Relaxed structures from a DFT study of these cases:
- H2 adsorbed on a full inhibitor layer of octylphosphonic acid (bound by OctPO3H2 → PC8H18O3* + ½ H2; 5.4 per nm²) on bare W(110)
- the reaction C8H18O3P* + H2 → OctPO3H2 + H* at a full inhibitor layer of octylphosphonic acid (bound by OctPO3H2 → PC8H18O3* + ½ H2; 5.4 per nm²) on bare W(110)

They can include metastable forms and reference structures, such as a clean host or a free molecule. Learned potentials proposed many of the starting structures, and made any amorphous part.

A slab (C56H127O21P7W84), relaxed in r2SCAN+rVV10 with the first 42 atoms held:
295
Lattice="12.9382 0 0 -5.9863 11.47 0 0 0 37.5" pbc="T T F"
W 3.862 0.273 6
W 11.586 0.819 6
W 6.373 1.366 6
W 1.159 1.912 6
W 8.883 2.458 6
W 3.669 3.004 6
W -1.545 3.55 6
W 6.18 4.096 6
W 0.966 4.643 6
W 8.69 5.189 6
W 3.476 5.735 6
W -1.738 6.281 6
W 5.986 6.827 6
W 0.772 7.374 6
W 8.497 7.92 6
W 3.283 8.466 6
W -1.931 9.012 6
W 5.793 9.558 6
W 0.579 10.104 6
W -4.635 10.651 6
W 3.09 11.197 6
W 0 0 8.235
W 7.724 0.546 8.235
W 2.51 1.092 8.235
W 10.235 1.639 8.235
W 5.021 2.185 8.235
W -0.193 2.731 8.235
W 7.531 3.277 8.235
W 2.317 3.823 8.235
W 10.042 4.37 8.235
W 4.828 4.916 8.235
W -0.386 5.462 8.235
W 7.338 6.008 8.235
W 2.124 6.554 8.235
W -3.09 7.1 8.235
W 4.635 7.647 8.235
W -0.579 8.193 8.235
W 7.145 8.739 8.235
W 1.931 9.285 8.235
W -3.283 9.832 8.235
W 4.442 10.378 8.235
W -0.772 10.924 8.235
W 3.862 0.268 10.484
W 11.588 0.826 10.478
W 6.366 1.365 10.487
W 1.157 1.916 10.496
W 8.876 2.458 10.475
W 3.66 2.989 10.458
W -1.549 3.555 10.454
W 6.16 4.078 10.456
W 0.969 4.644 10.466
W 8.68 5.188 10.468
W 3.47 5.719 10.46
W -1.744 6.291 10.47
W 5.988 6.828 10.451
W 0.781 7.369 10.467
W 8.505 7.94 10.465
W 3.292 8.461 10.459
W -1.933 9.012 10.485
W 5.805 9.58 10.456
W 0.575 10.1 10.459
W -4.619 10.669 10.475
W 3.093 11.196 10.455
W 7.712 0.538 12.634
W 10.211 1.656 12.62
W 10.047 4.357 12.642
W 4.84 4.918 12.586
W -0.379 5.461 12.595
W 7.292 6.02 12.599
W 4.674 7.627 12.577
W 7.145 8.739 12.598
W 1.949 9.28 12.598
W 2.489 1.113 12.706
W 5.047 2.186 12.719
W -0.193 2.729 12.693
W 7.537 3.313 12.703
W 2.355 3.885 12.693
W 2.154 6.579 12.722
W -3.069 7.067 12.694
W -0.558 8.188 12.663
W -3.294 9.85 12.736
W 4.442 10.369 12.683
W -0.786 10.871 12.679
W 6.941 11.452 12.706
H 7.941 7.383 13.729
O 5.332 1.986 14.791
O 0.011 2.754 14.794
O 7.737 3.299 14.803
O 2.284 3.888 14.763
O -2.863 6.869 14.818
O 2.045 9.339 14.82
O -3.484 9.643 14.823
O 4.401 10.599 14.805
O -0.674 10.935 14.848
O 6.822 11.415 14.815
O 7.547 0.496 14.883
O 2.229 1.379 14.858
O 10.127 4.219 14.904
O -0.586 5.478 14.858
O 2.099 6.852 14.925
O -0.597 7.953 14.858
O 9.827 1.777 15.046
H -1.057 4.628 15.044
H 9.136 1.066 15.1
H 6.183 8.627 15.064
H 1.924 10.284 15.124
P 6.056 0.745 15.299
P 1.482 2.688 15.261
P -1.444 6.772 15.32
P 9.13 3.198 15.388
P 5.73 10.667 15.547
P 2.137 8.07 15.784
H 2.221 0.438 15.905
O 6.213 9.191 15.888
H -1.221 10.122 15.933
H 0.144 8.385 16.198
H 4.403 7.769 16.334
P -3.269 9.839 16.293
O -1.758 9.691 16.695
O -3.721 11.257 16.734
O 0.952 8.308 16.786
H 11.51 1.035 16.938
H -3.909 7.674 16.92
C 3.539 8.169 16.864
H 3.722 9.238 17.002
C 5.999 0.868 17.092
C 1.45 2.773 17.051
C -1.518 6.628 17.11
C 8.831 3.192 17.163
H 3.508 3.416 17.194
C 5.45 11.434 17.153
H 6.161 1.927 17.32
H 8.361 2.218 17.341
H 0.936 3.713 17.272
H 8.041 3.934 17.318
H -2.491 6.169 17.303
H 7.778 8.833 17.26
H 4.961 0.657 17.366
H 0.819 1.962 17.428
C -4.091 8.66 17.353
H 4.41 11.246 17.447
H 0.556 6.061 17.493
H -1.601 7.658 17.454
H 7.981 0.179 17.643
H 3.23 1.743 17.646
C 2.819 2.749 17.724
H 0.766 10.397 17.674
H 10.858 2.852 17.875
H -0.624 4.844 17.942
C -0.434 5.921 17.928
H -5.497 11.151 17.882
C 0.947 11.449 17.907
C 9.957 3.401 18.168
H 10.233 4.456 18.189
H 3.455 6.423 18.15
C 3.354 7.51 18.236
C 6.423 11.033 18.255
H 6.299 9.972 18.49
H 2.348 7.711 18.615
C -3.641 8.754 18.811
H 5.386 7.872 18.853
H -2.55 8.714 18.884
C 2.72 3.147 19.191
C 4.371 8.082 19.213
H 4.267 9.175 19.202
H -3.929 9.728 19.213
H -0.609 1.448 19.287
H 2.489 4.216 19.26
C -0.48 6.476 19.35
H 9.008 6.672 19.297
H -0.266 7.552 19.303
C 6.717 0.21 19.396
C 12.272 0.38 19.532
H 4.85 3.282 19.507
H 6.832 1.28 19.617
H 9.389 1.883 19.582
C 9.521 2.973 19.567
H 7.61 7.679 19.621
H -0.314 11.439 19.633
H 1.869 2.627 19.652
H -1.511 6.394 19.721
C 8.706 7.655 19.686
H 8.531 3.398 19.78
H 1.406 0.191 20.022
H 11.286 0.221 19.992
H 4.14 1.76 20.009
C 3.972 2.844 20.001
H 1.495 5.975 20.048
H 1.517 9.81 20.139
H 2.691 11.119 20.114
C 1.637 10.886 20.326
H -1.438 3.063 20.417
H 0.294 4.74 20.373
C 0.455 5.825 20.357
C 0.439 0.027 20.516
C 10.484 3.385 20.671
H 10.524 4.481 20.728
H 4.471 6.544 20.729
C 4.223 7.61 20.651
H 7.341 10.423 20.738
H 3.175 7.708 20.962
C -3.798 7.785 21.14
H -2.702 7.799 21.189
H 6.147 8.36 21.252
C 3.881 3.359 21.43
H 3.813 4.453 21.417
H -4.124 8.759 21.527
H 4.828 9.48 21.508
H 0.483 1.879 21.608
C 5.105 8.421 21.591
H 8.919 5.705 21.662
H 0.385 7.479 21.733
C 0.425 0.803 21.821
H 5.993 3.193 21.834
C 0.258 6.387 21.759
C 1.322 11.203 21.783
H 7.407 0.815 21.937
H 2.941 3.011 21.88
H 10.142 1.717 21.979
C 10.106 2.814 22.031
H 7.513 6.683 22.024
C 8.61 6.684 22.049
H 0.265 10.971 21.971
H -0.781 6.213 22.072
H 2.527 0.571 22.207
H 12.408 0.644 22.341
C 5.041 2.931 22.317
H 9.061 3.068 22.259
H 5.044 1.837 22.407
H 2.239 5.997 22.507
C 1.577 0.408 22.735
H 2.098 9.395 22.667
H 3.233 10.735 22.664
H 1.096 4.704 22.808
C 1.2 5.797 22.799
C 2.175 10.481 22.814
H -0.885 3.152 22.886
H -4.461 10.8 22.936
H 5.352 6.953 23.146
C 5.034 8 23.05
C 11.002 3.297 23.164
H -2.064 4.38 23.294
H 3.993 8.033 23.396
H -2.761 6.776 23.525
C 9.08 6.827 23.491
H 5.098 4.643 23.612
H 6.922 8.879 23.555
C 4.994 3.555 23.706
H 1.65 2.238 23.857
H 8.819 7.825 23.864
C 5.899 8.874 23.949
H 5.549 9.912 23.88
C 1.601 1.16 24.057
H 4.004 3.387 24.145
H 8.799 4.781 24.071
H 7.061 3.121 24.195
C 0.958 6.339 24.201
H 1.021 7.435 24.177
C 1.768 10.837 24.239
H 7.402 5.793 24.342
H 7.823 0.454 24.361
H 3.719 0.897 24.427
H 10.918 1.516 24.357
C 8.495 5.774 24.42
H 0.711 10.583 24.38
C 10.738 2.591 24.487
H -0.068 6.102 24.506
H 0.654 0.991 24.583
C 6.067 3.008 24.637
H 9.677 2.687 24.748
H 5.911 1.943 24.826
C 2.767 0.745 24.943
H 2.971 6.038 24.949
C 1.942 5.788 25.223
H 2.558 9.063 25.207
H 3.661 10.439 25.212
H -3.286 11.156 25.204
H 1.875 4.698 25.28
C 2.611 10.151 25.303
H -0.277 3.041 25.38
C 5.906 8.421 25.401
H 6.279 7.398 25.487
C -1.339 3.127 25.622
H 6.071 3.522 25.601
H -1.549 4.184 25.801
H 4.899 8.438 25.823
H 2.797 1.318 25.873
C 8.916 5.964 25.869
H -2.933 5.978 25.96
H 6.538 9.06 26.022
H 1.755 6.185 26.223
H 8.545 6.914 26.263
H 2.28 10.413 26.31
H 8.538 5.164 26.51
H 11.423 2.59 26.555

A slab (C64H144O24P8W84), relaxed in r2SCAN+rVV10 with the first 42 atoms held:
324
Lattice="12.9382 0 0 -5.9863 11.47 0 0 0 37.5" pbc="T T F"
W 3.862 0.273 6
W 11.586 0.819 6
W 6.373 1.365 6
W 1.159 1.912 6
W 8.883 2.458 6
W 3.669 3.004 6
W -1.545 3.55 6
W 6.179 4.096 6
W 0.965 4.643 6
W 8.69 5.189 6
W 3.476 5.735 6
W -1.738 6.281 6
W 5.986 6.827 6
W 0.772 7.374 6
W 8.497 7.92 6
W 3.283 8.466 6
W -1.931 9.012 6
W 5.793 9.558 6
W 0.579 10.104 6
W -4.635 10.651 6
W 3.09 11.197 6
W 0 0 8.235
W 7.724 0.546 8.235
W 2.51 1.092 8.235
W 10.235 1.639 8.235
W 5.021 2.185 8.235
W -0.193 2.731 8.235
W 7.531 3.277 8.235
W 2.317 3.823 8.235
W 10.042 4.37 8.235
W 4.828 4.916 8.235
W -0.386 5.462 8.235
W 7.338 6.008 8.235
W 2.124 6.554 8.235
W -3.09 7.101 8.235
W 4.635 7.647 8.235
W -0.579 8.193 8.235
W 7.145 8.739 8.235
W 1.931 9.285 8.235
W -3.283 9.832 8.235
W 4.441 10.378 8.235
W -0.772 10.924 8.235
W 3.855 0.265 10.481
W 11.594 0.824 10.47
W 6.366 1.358 10.474
W 1.159 1.911 10.488
W 8.882 2.457 10.462
W 3.665 2.999 10.455
W -1.544 3.553 10.452
W 6.18 4.092 10.456
W 0.966 4.645 10.459
W 8.687 5.191 10.467
W 3.473 5.749 10.473
W -1.743 6.288 10.47
W 5.982 6.82 10.464
W 0.783 7.374 10.473
W 8.491 7.922 10.467
W 3.29 8.469 10.467
W -1.938 9.01 10.48
W 5.796 9.562 10.473
W 0.57 10.095 10.461
W -4.619 10.669 10.468
W 3.092 11.191 10.459
W 7.703 0.531 12.621
W 10.224 1.66 12.609
W 2.346 3.879 12.64
W 10.059 4.357 12.638
W 4.841 4.884 12.597
W -0.382 5.468 12.603
W 7.149 8.741 12.557
W 1.932 9.282 12.626
W 12.924 0.007 12.694
W 2.487 1.114 12.702
W 5.047 2.16 12.683
W -0.178 2.742 12.693
W 7.556 3.278 12.656
W 7.328 6.017 12.7
W 2.134 6.592 12.695
W -3.105 7.064 12.683
W 4.673 7.64 12.68
W -0.576 8.193 12.667
W -3.319 9.833 12.732
W 4.433 10.382 12.686
W -0.809 10.866 12.679
O 12.804 0.016 14.799
O 5.317 2.002 14.752
O 0.073 2.84 14.789
O 7.736 3.226 14.757
O 2.377 3.953 14.799
O -2.953 6.854 14.795
O -0.708 7.971 14.841
O 2.009 9.432 14.833
O -3.588 9.615 14.831
O 4.409 10.613 14.817
O -0.707 10.949 14.846
O 7.521 0.502 14.9
O 2.267 1.44 14.874
O 9.898 1.753 14.917
O 10.108 4.199 14.906
O 4.828 4.857 14.882
O -0.635 5.507 14.881
O 7.075 5.993 14.893
O 4.924 7.418 14.878
H 9.306 0.976 15.037
H -1.087 4.647 15.06
H 3.864 4.674 15.101
H 1.838 10.402 15.072
O 2.173 6.972 15.175
P 6.026 0.762 15.283
P 1.536 2.752 15.269
P 9.132 3.132 15.327
P -1.539 6.781 15.313
P 5.649 6.149 15.354
H 5.732 8.605 15.439
P 5.733 10.763 15.561
H 2.122 0.471 15.887
P 2.041 8.259 15.913
H -1.328 10.189 15.926
O 6.226 9.318 15.959
H -0.014 8.452 16.068
P -3.389 9.873 16.293
O 0.733 8.489 16.749
O -1.874 9.782 16.693
O -3.901 11.28 16.7
H 11.595 1.208 16.907
H 4.224 8.506 16.883
C 11.428 0.15 17.127
C 5.9 0.956 17.065
C 1.402 2.842 17.055
C 8.862 2.953 17.091
C 5.488 6.214 17.148
C -1.624 6.68 17.105
H -3.993 7.736 17.139
H 8.655 1.885 17.224
H 6.144 2.008 17.245
H 0.969 3.832 17.232
C 3.209 8.711 17.199
H 4.829 0.858 17.272
H 7.914 3.461 17.272
H -2.594 6.217 17.303
H 4.405 6.166 17.309
H 3.112 9.801 17.256
H 10.362 0.043 17.362
H 0.645 2.109 17.354
H 5.792 7.231 17.421
H -1.71 7.719 17.423
H 7.702 8.935 17.406
H 3.472 3.282 17.542
H 0.455 6.189 17.53
C -4.165 8.763 17.465
H 7.763 0.161 17.837
H 2.979 1.62 17.837
H 5.967 4.198 17.794
H 0.45 10.479 17.837
C 2.649 2.657 17.91
H 10.884 3.042 17.89
H -0.689 4.916 17.932
C -0.539 5.999 17.94
C 6.684 0.058 18.012
H 7.271 5.37 18.017
C 9.879 3.409 18.123
H 9.936 4.5 18.123
C 6.186 5.231 18.086
H -5.59 11.286 18.058
C 6.293 11.156 18.305
H 6.14 10.084 18.463
H 2.98 7.026 18.556
C 2.897 8.119 18.575
H 1.859 8.34 18.838
H -2.544 8.94 18.891
C -3.633 9.043 18.873
H -3.834 10.09 19.128
H -0.459 7.613 19.342
C 6.352 0.435 19.448
H 12.058 1.504 19.441
C 2.325 2.993 19.36
C -0.642 6.53 19.368
H 4.862 8.478 19.391
H 9.512 1.832 19.532
C 9.434 2.925 19.497
H 2.248 4.081 19.472
C 5.712 5.496 19.518
H 5.276 0.288 19.599
C 11.971 0.421 19.6
H 6.528 1.511 19.587
H 1.323 2.603 19.594
H 8.367 3.146 19.612
H 4.646 5.239 19.589
C 3.816 8.691 19.644
H 3.725 9.784 19.637
H -1.682 6.414 19.706
H 5.768 6.577 19.695
H 8.891 7.095 19.701
H 10.928 0.239 19.892
C -4.215 8.151 19.959
H 7.633 8.28 20.016
H 1.323 6.091 20.144
H 4.314 2.783 20.178
H 3.316 1.349 20.329
C 3.293 2.445 20.395
H 0.154 4.806 20.395
C 0.275 5.896 20.403
H 0.965 10.064 20.394
H 2.2 11.317 20.422
H 0.986 0.245 20.489
C 1.12 11.143 20.525
H -1.675 3.363 20.558
H 6.383 3.72 20.574
C 6.471 4.811 20.65
H 7.54 5.046 20.563
C 12.884 0.002 20.743
C 10.184 3.529 20.67
H 10.045 4.62 20.67
H 6.859 10.38 20.855
C 3.516 8.172 21.042
H 3.642 7.082 21.065
H -2.489 8.331 21.217
H 2.462 8.362 21.282
C -3.576 8.455 21.309
H -3.744 9.511 21.551
C 2.891 2.872 21.797
H 2.896 3.968 21.847
C -0.02 6.428 21.799
H 0.052 7.525 21.789
C 6.65 0.095 21.914
H 5.453 8.613 21.874
H 6.786 1.18 22.018
H -0.354 1.746 21.965
H 9.881 1.873 22.001
H 1.848 2.577 21.975
C 9.711 2.957 21.997
C 5.965 5.284 22.011
H -1.066 6.198 22.041
H 6.002 6.381 22.024
H -0.416 11.39 21.998
C 12.518 0.654 22.066
H 8.625 3.086 22.075
H 4.905 5.021 22.117
H 8.851 6.53 22.081
C 4.397 8.808 22.109
H 4.28 9.899 22.066
H 11.466 0.438 22.293
C 8.855 7.567 22.438
H 4.813 2.56 22.715
H 1.926 6.098 22.667
H 7.808 7.815 22.659
H 3.703 1.224 22.927
C 3.761 2.321 22.914
H 0.792 4.787 22.939
C 0.876 5.881 22.903
H 1.492 0.381 23.026
H 1.243 9.778 22.961
H 2.45 11.054 23.007
H -1.467 3.471 23.127
H 7.806 4.951 23.08
C 1.369 10.864 23.063
C 0.431 0.195 23.238
C 10.382 3.579 23.211
H 10.189 4.661 23.223
C 6.736 4.767 23.221
H 6.625 3.678 23.306
H 7.282 10.579 23.346
H -2.23 7.32 23.493
C 4.095 8.321 23.519
H 4.219 7.232 23.561
C -3.253 7.641 23.716
H -2.804 9.751 23.659
H 3.041 8.514 23.755
H 3.408 3.967 24.236
H 0.584 7.556 24.211
C 3.361 2.873 24.275
C 0.537 6.461 24.271
H 6.028 8.796 24.331
H 0.173 1.962 24.423
H 6.385 6.52 24.393
H 9.292 6.921 24.445
C -3.202 9.017 24.369
C 0.845 11.309 24.422
C 0.046 0.879 24.543
H 6.951 0.925 24.51
H 10.081 1.89 24.501
H 2.309 2.63 24.463
C 9.911 2.973 24.526
C 6.289 5.436 24.516
H -0.503 6.217 24.516
H 4.837 10.062 24.535
H -0.234 11.12 24.465
H 8.828 3.104 24.61
C 4.973 8.974 24.579
H -4.221 9.341 24.6
H 11.915 0.724 24.725
H 5.221 5.244 24.674
H 2.494 6.211 25.171
H 5.272 2.612 25.256
C 4.222 2.361 25.418
C 1.449 5.968 25.384
H -1.325 8.742 25.419
H 4.16 1.273 25.502
H 1.379 4.883 25.496
H 1.409 9.535 25.532
H 1.913 0.479 25.573
H 8.136 5.236 25.634
C -2.358 9.028 25.636
C 1.534 10.62 25.589
H 2.608 10.827 25.586
C 0.837 0.393 25.748
H -1.257 3.405 25.701
C 10.603 3.579 25.738
C 7.074 5.003 25.746
H 10.451 4.662 25.772
H 6.993 3.927 25.918
C 4.688 8.472 25.988
H -5.364 10.813 25.959
H 4.848 7.394 26.058
H -2.34 10.016 26.101
H 1.192 6.42 26.345
H 3.651 8.668 26.27
H 3.919 2.789 26.376
H -2.747 8.32 26.373
H 1.132 10.95 26.549
H 0.598 0.969 26.645
H 6.716 5.51 26.644
H 10.227 3.16 26.673
H 5.333 8.954 26.725

A slab (C56H127O21P7W84), relaxed in r2SCAN+rVV10 with the first 42 atoms held:
295
Lattice="12.9382 0 0 -5.9863 11.47 0 0 0 37.5" pbc="T T F"
W 3.862 0.273 6
W 11.586 0.819 6
W 6.373 1.365 6
W 1.159 1.912 6
W 8.883 2.458 6
W 3.669 3.004 6
W -1.545 3.55 6
W 6.179 4.096 6
W 0.965 4.643 6
W 8.69 5.189 6
W 3.476 5.735 6
W -1.738 6.281 6
W 5.986 6.827 6
W 0.772 7.374 6
W 8.497 7.92 6
W 3.283 8.466 6
W -1.931 9.012 6
W 5.793 9.558 6
W 0.579 10.104 6
W -4.635 10.651 6
W 3.09 11.197 6
W 0 0 8.235
W 7.724 0.546 8.235
W 2.51 1.092 8.235
W 10.235 1.639 8.235
W 5.021 2.185 8.235
W -0.193 2.731 8.235
W 7.531 3.277 8.235
W 2.317 3.823 8.235
W 10.042 4.37 8.235
W 4.828 4.916 8.235
W -0.386 5.462 8.235
W 7.338 6.008 8.235
W 2.124 6.554 8.235
W -3.09 7.101 8.235
W 4.635 7.647 8.235
W -0.579 8.193 8.235
W 7.145 8.739 8.235
W 1.931 9.285 8.235
W -3.283 9.832 8.235
W 4.441 10.378 8.235
W -0.772 10.924 8.235
W 3.86 0.265 10.486
W 11.587 0.828 10.479
W 6.366 1.362 10.486
W 1.156 1.916 10.498
W 8.875 2.457 10.473
W 3.66 2.987 10.458
W -1.55 3.554 10.456
W 6.16 4.077 10.454
W 0.971 4.641 10.467
W 8.683 5.19 10.467
W 3.471 5.72 10.462
W -1.742 6.289 10.466
W 5.987 6.827 10.45
W 0.783 7.367 10.469
W 8.505 7.944 10.455
W 3.292 8.461 10.464
W -1.934 9.01 10.483
W 5.807 9.58 10.463
W 0.576 10.097 10.459
W -4.62 10.669 10.472
W 3.092 11.195 10.458
W 7.706 0.536 12.635
W 10.209 1.664 12.626
W 10.044 4.362 12.641
W 4.834 4.898 12.584
W -0.379 5.46 12.592
W 7.301 6.013 12.59
W 4.68 7.613 12.598
W 7.148 8.738 12.586
W 1.949 9.278 12.603
W 2.483 1.106 12.705
W 5.042 2.182 12.715
W -0.199 2.725 12.7
W 7.533 3.309 12.697
W 2.354 3.88 12.695
W 2.164 6.577 12.728
W -3.095 7.073 12.674
W -0.557 8.185 12.663
W -3.316 9.827 12.748
W 4.436 10.381 12.684
W -0.792 10.862 12.673
W 6.939 11.458 12.71
H 6.369 7.488 13.79
O 2.234 1.384 14.85
O 5.317 1.985 14.787
O 0.011 2.752 14.816
O 7.722 3.294 14.795
O 2.276 3.891 14.77
O -0.615 5.478 14.83
O -2.911 6.877 14.794
O -0.622 7.935 14.849
O 2.019 9.334 14.828
O -3.473 9.665 14.848
O 4.423 10.581 14.824
O -0.685 10.935 14.834
O 6.836 11.418 14.812
O 7.533 0.497 14.895
O 10.109 4.222 14.914
O 2.109 6.846 14.929
O 9.821 1.776 15.033
H -1.053 4.616 15.035
H 9.137 1.06 15.094
H 1.903 10.279 15.133
H 6.335 8.661 15.185
P 6.039 0.744 15.296
P 1.485 2.687 15.276
P -1.491 6.763 15.293
P 9.114 3.193 15.383
P 5.746 10.694 15.569
P 2.132 8.063 15.79
H 2.33 0.47 15.908
H -1.163 10.079 15.916
O 6.253 9.242 15.982
H 0.131 8.329 16.215
H 4.41 7.842 16.326
P -3.201 9.861 16.309
O -1.691 9.641 16.679
O -3.56 11.307 16.749
O 0.943 8.26 16.795
H 11.568 1.102 16.915
C 3.536 8.211 16.862
H 3.693 2.704 16.992
H -3.892 7.727 16.997
H 3.681 9.288 16.989
C 5.95 0.869 17.087
C 1.525 2.702 17.074
C -1.539 6.569 17.077
C 11.47 0.038 17.154
C 8.795 3.152 17.153
H 4.896 0.704 17.338
H 6.156 1.92 17.316
H 8.342 2.165 17.299
H 7.985 3.872 17.312
H 0.522 5.891 17.281
H -2.522 6.143 17.291
H 1.25 1.703 17.418
H 0.753 3.388 17.427
C -4.027 8.726 17.417
H 7.845 8.931 17.375
H 2.99 4.198 17.544
H -1.546 7.579 17.483
H 4.444 11.347 17.465
C 2.897 3.11 17.625
H 7.894 0.125 17.695
H -0.687 4.688 17.678
H 0.65 10.371 17.664
C -0.447 5.75 17.764
H 10.825 2.865 17.879
H -5.456 11.186 17.86
C 0.846 11.414 17.919
C 9.895 3.355 18.186
H 3.534 6.473 18.16
C 3.387 7.555 18.239
C 6.465 11.103 18.248
H 10.12 4.42 18.279
H 6.319 10.05 18.501
H 2.376 7.715 18.625
H 5.408 7.99 18.846
C -3.492 8.838 18.846
H -2.402 8.747 18.855
H 3.253 1.581 19.096
C 3.109 2.669 19.072
H 5.195 3.213 19.144
C -0.371 6.157 19.229
C 4.388 8.171 19.207
H 4.248 9.261 19.185
H -3.705 9.84 19.23
H -0.498 1.529 19.267
H -0.133 7.228 19.273
C 6.572 0.153 19.404
H 9.046 6.793 19.411
C 12.352 0.465 19.519
H 9.414 1.72 19.496
C 9.456 2.816 19.545
H 1.64 5.498 19.639
H -0.476 11.419 19.599
H 6.725 1.212 19.654
H 2.201 2.869 19.657
H 8.427 3.146 19.745
C 4.287 3.364 19.743
H 4.104 4.448 19.741
H -1.367 6.053 19.682
C -4.073 7.805 19.802
H 7.775 7.917 19.858
H 1.482 0.241 19.998
H 11.366 0.335 19.985
H 0.405 4.321 20.053
C 0.637 5.393 20.072
H 1.303 9.706 20.092
H 2.499 10.992 20.179
C 1.434 10.769 20.337
H -1.54 3.08 20.44
C 0.516 0.084 20.495
C 4.261 7.707 20.649
C 10.347 3.249 20.698
H 4.553 6.653 20.732
H 7.405 10.479 20.707
H 10.244 4.332 20.845
H 3.21 7.763 20.964
H -2.373 7.779 21.11
H 4.804 1.842 21.18
C 4.54 2.907 21.175
C -3.458 7.934 21.191
H 6.151 8.56 21.208
H 6.568 3.635 21.299
C 0.64 5.891 21.511
H 0.788 6.981 21.509
H -3.587 8.967 21.534
H 4.778 9.602 21.511
H 0.58 1.926 21.604
C 5.117 8.559 21.576
C 0.523 0.848 21.809
H 3.61 2.994 21.753
H 8.853 5.965 21.79
C 1.07 11.019 21.795
H 10.259 1.459 21.884
C 5.634 3.705 21.875
H 5.362 4.769 21.873
H -0.354 5.726 21.948
H 0.015 10.755 21.948
H 7.128 0.627 21.991
C 10.033 2.527 22.001
H 2.687 5.411 21.967
H 2.629 0.588 22.137
H 8.955 2.585 22.206
C 8.913 6.97 22.227
H 12.517 0.685 22.346
H 1.541 4.167 22.435
C 1.692 5.254 22.404
H 7.881 7.253 22.467
H 1.907 9.202 22.6
C 1.693 0.44 22.693
H 2.973 10.593 22.709
C 1.925 10.279 22.812
H -1.064 3.132 22.936
H -4.354 10.833 22.9
C 5.118 8.117 23.029
H 5.533 7.103 23.098
C 10.805 3.093 23.184
H 6.229 2.22 23.314
C 5.893 3.264 23.311
H 10.496 4.133 23.346
H -2.205 6.495 23.269
H 4.088 8.051 23.403
H 7.87 4.146 23.492
C -3.196 6.904 23.508
H 6.91 9.215 23.464
H -2.497 8.945 23.556
H 1.807 2.273 23.804
C 1.669 5.814 23.821
H 1.745 6.908 23.765
H 4.947 3.277 23.864
C 5.924 9.055 23.919
H 5.44 10.04 23.93
C 1.772 1.197 24.011
C 6.915 4.139 24.024
H 6.569 5.176 24.08
H 9.28 6.193 24.205
C -3.005 8.238 24.221
C 1.466 10.524 24.245
H 3.907 0.936 24.271
H 10.987 1.285 24.332
H 3.764 5.495 24.27
H 0.694 5.602 24.276
H 7.427 0.134 24.43
H -3.985 8.676 24.443
H 0.433 10.173 24.355
C 10.623 2.31 24.476
H 0.852 1.028 24.584
H 9.553 2.225 24.701
C 2.785 5.272 24.703
C 2.984 0.791 24.84
H 2.71 4.186 24.808
H 7.102 3.796 25.044
H 2.377 8.768 25.14
H -3.056 11.204 25.113
H 3.382 10.215 25.211
H 6.633 7.587 25.344
H -1.214 7.667 25.299
C 6.092 8.537 25.34
C 2.354 9.852 25.284
H -0.518 3.042 25.441
C -2.201 8.09 25.506
C 11.349 2.961 25.646
H 2.757 5.705 25.704
H 3.065 1.372 25.761
H -1.966 3.972 25.82
H 5.121 8.365 25.811
H -2.052 9.049 26.005
H 6.648 9.239 25.964
H -2.705 7.422 26.21
H 2.004 10.044 26.299
H 11.227 2.395 26.571
